We ran PBE on CSiO₄ (C222₁, no. 20) and found that its volume per atom is 10.6 A^3/atom.
When ScInAl₂N₄ (P3m1, no. 156) (-0.75% isotropic strain within the (112̄0) plane) is calculated with rSCAN, the volume per atom is 12.5 A^3/atom.